Task: estimate the LDA result for In-site Pb (Pb_In) in ScInAl2N4 (I-4) (site fraction 1/4) (remark: doubtful: it includes the strain energy of another functional's geometry).
Answer: energy of substitution 2.39 eV

Task: estimate the PBE+D3(BJ) result for P substituting for S in InAlS3 (R3c) (1 in 18) (remark: doubtful: it includes the strain energy of another functional's geometry).
Answer: energy of substitution 2.37 eV

Q: What does r²SCAN give for Ta substituting for Nb in NbSiC2 (P63mc) (1 in 8) (remark: doubtful: it includes the strain energy of another functional's geometry)?
A: The energy of substitution is -0.12 eV.

Task: estimate the BLYP result for Sb substituting for Ge (next to 3 Ge and 1 Si) in Ge2Si3 (C2/m) (1 in 12) (remark: doubtful: it includes the strain energy of another functional's geometry).
Answer: energy of substitution 1.20 eV

Q: What does PET-OMat-S (machine-learned potential) give for S-site P (P_S) in a sheet of molybdenum(IV) sulfide (site fraction 1/24)?
A: The energy of substitution is 1.27 eV.

Task: estimate the GGA-PBEsol result for Pd-site Ag (Ag_Pd) in C15 Laves phase BaPd2 (Fd-3m) (site fraction 1/16).
Answer: energy of substitution 0.66 eV

Q: What does GGA-PBEsol give for Cu-site Zn (Zn_Cu) in cuprite dicopper oxide (site fraction 1/16)?
A: The energy of substitution is 0.17 eV.

Q: What does MACE-MPA-0 (machine-learned potential) give for Cl-site Br (Br_Cl) in SiPCl (P1) (site fraction 1/10) (remark: doubtful: it includes the strain energy of another functional's geometry)?
A: The energy of substitution is 0.48 eV.